Calculated properties

At the rev-vdW-DF2 level, HfZrSeSTe2 in C2/m shows a calculated energy gap of 0.00 eV.
At the SCAN+rVV10 level, the (110) surface of Mg2Pd2In3 in C2/m (7.8 Å film) (remark: doubtful: the cells may differ in a second way, such as a distortion that only some of them made, so their differences needn't come from the stated change) shows a vacuum work function of 3.88 eV.
According to DFT-PBEsol, the (11-20) surface of NiAgCu5 in R3m (5.2 Å film) has a magnetization M of 0.05 μ_B/atom.
According to HSE06+D3(BJ), Bi at the S position (Bi$_\text{S}$) (site 4 of 4) in tantalum tungsten sulfide TaWS$_4$ in R3m (1 in 16) has an electronic density of states near the Fermi level (within about 0.4 eV) of 0.165 states/eV per atom.
According to optB86b-vdW, Al substituting for Sn in SnTe2 in P63mc (1 in 8) (remark: doubtful: it includes the strain energy of another functional's geometry) has a substitution energy of -0.49 eV.
According to rVV10, BrF$_6$HgP in P1 has a B$_0$ of 25 GPa.
According to SOGGA, a neutral vacancy on the Al sublattice (V$_\text{Al}$) in intermetallic CaMgAl$_4$ in F-43m (48-atom cell) has an electronic density of states near the Fermi level (within about 0.4 eV) of 0.517 states/eV per atom.
According to DFT (LDA), Os4Ga in I4/m has an electronic density of states near the Fermi level (within about 0.4 eV) of 0.960 states/eV per atom.
According to DFT-PBEsol, a (010) film of ruthenium copper oxide RuCuO$_4$ (about 9 Å thick ({100} on the underlying tetragonal axes)) has a unit-cell parameter a of 5.341 Å, a b of 5.492 Å, a mean NN distance of 1.831 Å and a thickness between the outermost atoms of 9.083 Å.
At the B3PW91 level, the strontium vanadium oxide SrV$_4$O$_{10}$ in P-1 shows a calculated energy of the lowest unoccupied state relative to the highest occupied state of 2.253 eV and a largest local magnetic moment (spin contribution) of 0.912 μ_B.
At the hybrid DFT (HSE06) level, the N$_2$OTaY(0 1 0) surface in Pmc2$_1$ (10.9 Å film) shows a CBM depth below vacuum of 2.56 eV.
According to Stillinger-Weber (force field), SSeTeZn$_3$ in Imm2 (remark: without LO-TO splitting) has a highest-frequency Γ mode without LO–TO splitting of 426 cm⁻¹.